Calculated properties

BeHg3S2Se2 (Fmm2, #42) was studied in B3PW91, where its E_mix (ref. Be2SSe and Hg2SSe, both P-4m2) equals 26.31 meV per atom.
Within DFT (PBEsol), Zr2AgAl2 (P4/mbm, #127) is found to have a near-Fermi-level density of states (DOS, window half-width ≈ 0.2 eV) of 0.441 states/eV per atom, a G_VRH of 73.36 GPa, a Hill-averaged Young's modulus of 181.5 GPa, a C11 of 189.0 GPa, a C12 of 86.10 GPa and a C13 of 78.88 GPa.
Ti2S (P63/mmc) (on the lattice of Hf2S) was studied in HSE12, where its lowest ω_opt(Γ) (< 0 if imaginary) equals 109.7 1/cm.
InGa4N4Sb (Cm, #8) was studied in r2SCAN meta-GGA, where its density equals 6.446 g/cm³, its mean NN distance equals 2.041 Å, its a equals 11.71 Å, its b equals 3.388 Å, its unit cell dimension c equals 8.654 Å and its lattice parameter β (conventional cell) equals 120.9 deg.